Cd$_5$HgS$_5$Se in Pm; DFT-PBEsol; CBM effective mass: 0.06 mₑ
La$_2$O in P4/mmm, (110) face, 5.1 Å film; r2SCAN+SOC; N(E) within ~0.2 eV of E$_F$: 0.812 states/eV per atom
orthorhombic magnesium germanium nitride, Ge-site vanadium, 1 in 8; DFT (LDA) (remark: doubtful: it includes the strain energy of another functional's geometry); substitutional energy: -0.44 eV
CsAgRuCl$_6$ in P312; TASK; magnetic moment per atom: 0.22 Bohr magnetons per atom
Cd$_3$ZnSTe$_3$ in Amm2; DFT-r2SCAN; calculated largest spacing between adjacent energy levels near the Fermi level: 0.423 eV; calculated HOMO-LUMO gap: 0.423 eV
Mg$_3$IrAu$_2$ in P4/mmm, (101) face, 15.0 Å film; DFT (LDA); electron work function: 4.24 eV
beryllium diphosphide in C2/c; r2SCAN+rVV10; E$_{form}$: -0.40 eV/atom
La$_6$UO$_{12}$ in R-3, neutral point defect $\mathrm{H_{i}}$, 38-atom cell, from the pure elements; MACE-MPA-0 (machine-learned potential); defect formation enthalpy ΔH$_f$: -0.04 eV
Mn$_2$Fe$_5$Co in P-6m2; MACE-MPA-0 (machine-learned potential); elastic stiffness constant C$_{44}$: 56.40 GPa; ν (Hill average): 0.297; polycrystalline longitudinal elastic wave velocity v$_l$: 5.582 km s⁻¹; polycrystalline shear wave velocity: 3.002 km s⁻¹; elastic-constant Debye temperature T$_D$: 454.1 K
Zr$_2$VFe$_3$ in R-3m; PBEsol+DMFT; largest paramagnetic-state d-shell local moment at long times: 0.441 Bohr magnetons; maximum instantaneous local moment of a d shell: 1.853 Bohr magnetons
Sc$_2$Zn$_2$Sn in P4/mbm; DFT-r2SCAN; N(E) within ~0.4 eV of E$_F$: 0.455 states/eV per atom
Ni$_2$Ga$_2$Al in P-3m1; DFT-HSE06; calculated VBM–CBM gap: 0.00 eV